First-principles data

- ordered In0.5Al0.5P [P-4m2], Ru interstitial defect (Ru_i): r²SCAN net atomic charge of Ru from Bader analysis, defect charge state +2 0.01 e, net atomic charge of Ru from Bader analysis, defect charge state +1 -0.16 e, net atomic charge of Ru from Bader analysis, defect charge state 0 -0.32 e, net atomic charge of Ru from Bader analysis, defect charge state -1 -0.53 e, net atomic charge of Ru from Bader analysis, defect charge state -2 -0.67 e